First-principles data

- hydroxylated β-Ga₂O₃(010) surface (5.8 terminal OH nm⁻², 5.8 bridging OH nm⁻²), reaction OH* + NH3 → NH2* + H2O (surface group's replacement), 1.37 nm² supercell: ωB97M-V//r²SCAN+rVV10 (remark: not checked against measurements) adsorption energy before reaction, E(adsorbed) − E(separated) -1.14 eV, E_rxn (separated products vs. separated reactants) 0.33 eV, pre-desorption reaction energy, from separated reactants to adsorbed products -0.23 eV, E_des of the gaseous product 0.56 eV